Computed values

We ran r2SCAN+rVV10 on a neutral Se vacancy defect (site 5 of 8) in WMo₂VSe₈ (space group P3m1) (36-atom cell, μi = μi(pure element)) and found that its formation energy is 3.19 eV.